Calculated properties

Formula & Symmetry & Case & Functional & Remark & Result \\
\hline
GaInO$_4$Zn & P2/m, monoclinic & zinc vacancy, with its cations ordered, net spin 1 μB at charge -1 and 0 μB at charge -2 & DD-r2SCAN & one charge is never the lowest (negative U) & (2-/1-) thermodynamic transition level above the valence band edge 1.77 eV; (2-/1-) thermodynamic transition level below the conduction band edge 2.31 eV \\
Mo on B's site in free-standing monolayer h-BN & - & - & HSE06 & such values missed their lab check & (0/1+) thermodynamic transition level above the valence band edge 0.78 eV; vacuum-referenced (+1/0) charge transition level -5.79 eV \\
vacancy of Pt beside a vacancy of Se in free-standing monolayer 1T-PtSe2 & - & - & rev-vdW-DF2 & such values missed their lab check & (0/1+) thermodynamic transition level above the valence band edge 0.13 eV; (0/1+) thermodynamic transition level below the conduction band edge 1.17 eV; vacuum-referenced (+1/0) charge transition level -5.73 eV; (1-/0) thermodynamic transition level above the valence band edge 1.23 eV; (1-/0) thermodynamic transition level below the conduction band edge 0.08 eV; vacuum-referenced (0/-1) charge transition level -4.64 eV \\
vacancy of Sn beside a vacancy of S in free-standing monolayer 1T-SnS2 & - & - & r2SCAN+rVV10 + spin-orbit coupling & an unsure charge correction; such values missed their lab check & (2-/0) thermodynamic transition level above the valence band edge 2.07 eV; (2-/0) thermodynamic transition level below the conduction band edge -0.11 eV; vacuum-referenced (0/-2) charge transition level -5.04 eV \\
3R-MoS$_2$ & R3m, rhombohedral & ruthenium replacing molybdenum & G₀W₀@r2SCAN + r2SCAN+rVV10 relaxation energies & less sure for a partly filled d or f shell; not converged with the cell's size; not checked against measurements & (0/1+) thermodynamic transition level above the valence band edge 0.38 eV \\
alpha-quartz O$_2$Si & P3$_2$21, trigonal & carbon replacing oxygen, net spin 1 μB at charge +1 and 2 μB at charge 0, in a metastable form at charge +1 & HSE06 & one charge is never the lowest (negative U) & (0/1+) thermodynamic transition level above the valence band edge 1.41 eV; (0/1+) thermodynamic transition level below the conduction band edge 6.41 eV \\
Ag adatom on free-standing monolayer 2H-WSe$_2$ & - & - & r2SCAN+rVV10 & such values missed their lab check & (0/1+) thermodynamic transition level above the valence band edge 0.57 eV; (0/1+) thermodynamic transition level below the conduction band edge 1.13 eV; vacuum-referenced (+1/0) charge transition level -4.77 eV; (1-/0) thermodynamic transition level above the valence band edge 1.86 eV; (1-/0) thermodynamic transition level below the conduction band edge -0.16 eV; vacuum-referenced (0/-1) charge transition level -3.48 eV \\
polar orthorhombic HfO$_2$ & Pca2$_1$, orthorhombic & magnesium replacing hafnium paired with the oxygen vacancy, in its lowest form at each charge & r2SCAN & not checked against measurements & (1-/0) thermodynamic transition level above the valence band edge 3.67 eV; linear pressure coefficient of ε(0/-1) − E$_{VBM}$ 1 meV/GPa; pressure coefficient of the energy separation from the (0/-1) level up to the CBM 10 meV/GPa \\
4H-CSi & - & tantalum replacing carbon, on the 2a site with 4 Si neighbours at a mean 1.89 Å & r2SCAN with HSE06 band edges & spin-orbit coupling matters here, and is left out; less sure for a partly filled d or f shell; the host's gap may be too narrow & (1+/2+) thermodynamic transition level above the valence band edge 1.36 eV; (1+/2+) thermodynamic transition level below the conduction band edge 1.78 eV \\
Al$_7$BN$_8$ & Cm, monoclinic & indium replacing boron, an ordered alloy & r2SCAN with HSE06 band edges & a charge may not be stable; the carriers may be the host's own; the host's gap may be too narrow & (2-/0) thermodynamic transition level above the valence band edge 4.84 eV; (2-/0) thermodynamic transition level below the conduction band edge 0.25 eV \\
Si & - & substitutional bismuth atom paired with a substitutional zinc atom, net spin 1 μB at charge 0 and 0 μB at charge -1 & HISS & this method missed its lab check & (1-/0) thermodynamic transition level above the valence band edge 0.43 eV; (1-/0) thermodynamic transition level below the conduction band edge 0.99 eV \\
an extra Co atom in amorphous Si3N4 & - & mean over cells' lowest sites & PBEsol on r2SCAN geometries & not checked against measurements; a learned potential made the glass; the guest binds to a flaw of the glass in some cells; this method may prefer other sites & (0/1+) thermodynamic transition level above the valence band edge 1.16 eV; (1-/0) thermodynamic transition level above the valence band edge 1.86 eV \\
HfO$_4$Si & I4$_1$/amd, tetragonal & yttrium replacing silicon & HSE06 & the carriers may be the host's own; a charge may not be stable; the host's gap may be too narrow; not checked against measurements & (2+/3+) thermodynamic transition level above the valence band edge 0.35 eV; (2+/3+) thermodynamic transition level below the conduction band edge 6.86 eV \\
As$_2$Se$_3$ & C2/m, monoclinic & fluorine at an interstitial site & HSE06 & a lower state may be missing; this method missed its lab check & (1-/1+) thermodynamic transition level above the valence band edge 0.38 eV; (1-/1+) thermodynamic transition level below the conduction band edge 0.64 eV \\
monoclinic O$_2$Zr & P2$_1$/c, monoclinic & germanium replacing zirconium, in its lowest form at each charge & DD-r2SCAN & not checked against measurements & (0/1+) thermodynamic transition level above the valence band edge 1.02 eV; linear pressure coefficient of ε(+1/0) − E$_{VBM}$ 9 meV/GPa; pressure coefficient of the energy separation from the (+1/0) level up to the CBM -7 meV/GPa \\
β-N$_4$Si$_3$ & P6$_3$/m, hexagonal & zirconium replacing silicon, net spin 1 μB at charge -1 and 0 μB at charge -2 & DD-r2SCAN & - & (2-/1-) thermodynamic transition level above the valence band edge 5.81 eV; (2-/1-) thermodynamic transition level below the conduction band edge 1.14 eV \\
wurtzite BeO & - & silicon at an interstitial site & r2SCAN with HSE06 band edges & a lower state may be missing; an unsure finite-size correction; the host's gap may be too narrow & (2+/4+) thermodynamic transition level above the valence band edge 3.85 eV; (2+/4+) thermodynamic transition level below the conduction band edge 5.72 eV; (0/2+) thermodynamic transition level above the valence band edge 6.26 eV; (0/2+) thermodynamic transition level below the conduction band edge 3.30 eV \\
vacancy at a Ge site in free-standing monolayer puckered GeSe & - & - & dielectric-dependent range-separated hybrid r2SCAN & one charge is never the lowest in HSE06 (negative U); a charge is only barely stable; such values missed their lab check & (1-/0) thermodynamic transition level above the valence band edge 1.43 eV; (1-/0) thermodynamic transition level below the conduction band edge 1.22 eV; vacuum-referenced (0/-1) charge transition level -4.08 eV \\
rutile GeO2 & P42/mnm & B on O's site & r2SCAN with HSE06 band edges & the host's gap may be too narrow; the carriers probably lie mostly on the host's atoms & (1-/1+) thermodynamic transition level above the valence band edge 3.20 eV; (1-/1+) thermodynamic transition level below the conduction band edge 0.55 eV \\
zinc-blende GeSi & - & silicon vacancy paired with hydrogen at an interstitial site, an ordered alloy, in its lowest form at each charge & HSE06 & the spin is unsure; not checked against measurements & (1-/0) thermodynamic transition level above the valence band edge 0.46 eV; linear pressure coefficient of ε(0/-1) − E$_{VBM}$ 1 meV/GPa; pressure coefficient of the energy separation from the (0/-1) level up to the CBM -18 meV/GPa \\
HfO$_4$Zr & P2$_1$, monoclinic & aluminum replacing hafnium, an ordered alloy & HSE06 & the host's gap may be too narrow; not checked against measurements & (1-/1+) thermodynamic transition level above the valence band edge 1.34 eV; (1-/1+) thermodynamic transition level below the conduction band edge 4.41 eV \\
trigonal LiNbO$_3$ & - & tungsten replacing lithium & G₀W₀@r2SCAN + r2SCAN relaxation energies & spin-orbit coupling matters here, and is left out; less sure for a partly filled d or f shell; the host's gap is unsure; not converged with the cell's size; not checked against measurements & (1-/1+) thermodynamic transition level above the valence band edge 4.12 eV \\
α-Al$_2$O$_3$ & - & cadmium replacing aluminum, net spin 2 μB at charge +1 and 1 μB at charge 0 & r2SCAN & this method missed its lab check & (0/1+) thermodynamic transition level above the valence band edge 0.52 eV; (0/1+) thermodynamic transition level below the conduction band edge 6.63 eV \\
bixbyite In$_2$O$_3$ & Ia$\bar{3}$, cubic & carbon replacing indium, on the 24d site with 6 O neighbours at a mean 2.19 Å & r2SCAN with HSE06 band edges + a hydrogenic model with r2SCAN's band mass & the host's gap may be too narrow; this method missed its lab check & (0/1+) thermodynamic transition level above the valence band edge 2.58 eV; (0/1+) thermodynamic transition level below the conduction band edge 0.03 eV \\
rhombohedral GeTe & - & molybdenum replacing germanium & HSE06 & spin-orbit coupling matters here, and is left out; a less sure level; may be too deep; less sure for a partly filled d or f shell; this method missed its lab check & (0/1+) thermodynamic transition level above the valence band edge 0.54 eV; (0/1+) thermodynamic transition level below the conduction band edge 0.19 eV \\
V_In point defect in a suspended InSe monolayer & - & - & HSE06 & such values missed their lab check & (1-/1+) thermodynamic transition level above the valence band edge 0.90 eV; (1-/1+) thermodynamic transition level below the conduction band edge 1.37 eV; vacuum-referenced (+1/-1) charge transition level -5.53 eV \\
H atom adsorbed on the surface of a freestanding 1T-HfSe$_2$ monolayer & - & - & r2SCAN+rVV10 & depends on the cell's size; the same atoms are lower as another defect; one charge is never the lowest in HSE06 (negative U); such values missed their lab check & (1-/0) thermodynamic transition level above the valence band edge 0.86 eV; (1-/0) thermodynamic transition level below the conduction band edge 0.09 eV; vacuum-referenced (0/-1) charge transition level -5.04 eV \\
MgO & - & barium replacing magnesium & DD-RSH-CAM & the host's gap may be too wide & (2+/3+) thermodynamic transition level above the valence band edge 0.64 eV; (2+/3+) thermodynamic transition level below the conduction band edge 7.89 eV; (1+/2+) thermodynamic transition level above the valence band edge 1.18 eV; (1+/2+) thermodynamic transition level below the conduction band edge 7.35 eV; (0/1+) thermodynamic transition level above the valence band edge 1.74 eV; (0/1+) thermodynamic transition level below the conduction band edge 6.79 eV \\
wurtzite ZnO & P63mc & interstitial Pt & HSE06 & a lower state may be missing; spin-orbit coupling matters here, and is left out; less sure for a partly filled d or f shell; the host's gap may be too narrow; this method missed its lab check & (2+/4+) thermodynamic transition level above the valence band edge 0.60 eV; (2+/4+) thermodynamic transition level below the conduction band edge 1.95 eV \\
yttrium aluminum garnet (Al$_5$O$_{12}$Y$_3$) & - & nitrogen at an interstitial site & HSE06 & a lower state may be missing; the host's gap may be too narrow; this method missed its lab check & (2+/3+) thermodynamic transition level above the valence band edge 1.71 eV; (2+/3+) thermodynamic transition level below the conduction band edge 4.58 eV; (1-/0) thermodynamic transition level above the valence band edge 3.38 eV; (1-/0) thermodynamic transition level below the conduction band edge 2.91 eV; (3-/1-) thermodynamic transition level above the valence band edge 4.69 eV; (3-/1-) thermodynamic transition level below the conduction band edge 1.61 eV \\
N on O's site in amorphous In-Ga-Zn oxide (In:Ga:Zn = 5:1:3) & - & at an O site originally bonded to Ga at 1.88 Å, In at 2.16 Å, In at 2.18 Å, In at 2.23 Å & HSE06 & a learned potential made the glass; not checked against measurements, and a related check on crystals missed; one site in one model & (1-/1+) thermodynamic transition level above the valence band edge 1.60 eV \\
A-type La$_2$O$_3$ & - & ruthenium at an interstitial site & r2SCAN with HSE06 band edges & a lower state may be missing; less sure for a partly filled d or f shell; r2SCAN misplaces the host's 4f levels; a charge may not be stable; an unsure finite-size correction; the carriers may be the host's own; the host's gap may be too narrow & (5+/6+) thermodynamic transition level above the valence band edge 0.08 eV; (5+/6+) thermodynamic transition level below the conduction band edge 5.21 eV \\